DFT-r2SCAN gives Hf₂Rh₃Cd [P3̄m1, trigonal] a magnetic moment of 0.0 μB per atom.